Calculated properties

formula & space group & case & method & result & experiment \\
\hline
orthorhombic W2C & - & - & r2SCAN & magnetization M 0.00 Bohr magnetons per atom & - \\
D022 Pt3Ta & I4/mmm & spin-orbit: if heavy & the bands' velocities (r²SCAN, with PBEsol's spin-orbit correction) & plasma frequency ω_p (r²SCAN, with any spin-orbit correction) 4.37 eV & - \\
tetragonal GaCu3S4 & I-42m & - & r2SCAN & minimum plasma frequency over polarization directions 3.61 eV; intermediate-to-maximum principal plasma frequency ratio 1; solar absorptivity of a planar surface 51 %; T_vis (daylight, 200 nm thick film) 24 %; plasmonic quality factor −ε_1/ε_2 at 555 nm 0.00; reflectance at 555 nm 4 % & - \\
GaSbO4 & Cmmm & temperature: 300 & r2SCAN & κ_L,c(300 K) from DFT (r2SCAN) + phonon BTE 44.50 W/(m·K) & - \\
zinc-blende ZnS & F-43m & temperature: 300, grain: 20 & Boltzmann equation in r²SCAN & isotropic average of the lattice thermal conductivity tensor at 300 K (Boltzmann transport, r2SCAN meta-GGA) 36.13 W/(m·K); lattice thermal conductivity along the least conductive direction at 300 K (BTE, r2SCAN) 36.13 W/(m·K); κ_ph anisotropy ratio (max/min, 300 K, r2SCAN-BTE) 1.00; mean phonon Γ/ω at 300 K (r2SCAN BTE) 1.80 %; off-diagonal fraction κ_OD/κ_L at 300 K (BTE, r2SCAN) 1.00 %; lattice contribution to the thermal conductivity κ_lat (300 K, 20 nm grains, r2SCAN) 4.80 W/(m·K) & thermal conductivity = 0.26 W/(cm K) (zincblende, 300 K) \\
monoclinic La2BiV2O12P & C2/c & - & r2SCAN & shear modulus of elasticity 39 GPa; Young modulus 105 GPa & - \\
triclinic V2Cu2Tl3O8 & P-1 & - & r²SCAN+U & ρ_calc 6.07 g/cc; energy above the convex hull of competing phases 50 meV/atom & - \\
monoclinic WCoTe4 & P2_1/m & - & r²SCAN+rVV10 & ρ_calc 8.38 g/cc; energy above the convex hull of competing phases 45 meV/atom; cohesive energy 4.01 eV/atom; density of states at the Fermi level 0.36 per eV per atom & - \\
Heusler GaVRu2 & - & - & r2SCAN & formation enthalpy -0.55 eV/atom & - \\
Zr2Co2SnTe & P-4m2 & - & r²SCAN+rVV10 & mean atomic volume 18.5 Å^3/atom & - \\
tetragonal MnZn3O4 & I-42m & pair: Mn Zn & a learned potential, in random cells that it relaxed and DFT didn't & MLFF-predicted energy of ordering for MLFF-relaxed structures not relaxed in DFT 0.0 meV/atom & - \\
tetragonal PtZnS2 & P4_2/mmc & - & r2SCAN & calculated smallest direct gap 1.62 eV & - \\